DFT results

(10-12) hexagonal GdCuO2 surface (#194), top layer half a plane of O, then half a plane of O and CuO, from the bulk band edges
functional: r2SCAN meta-GGA
E_vac − E_CBM: 2.03 eV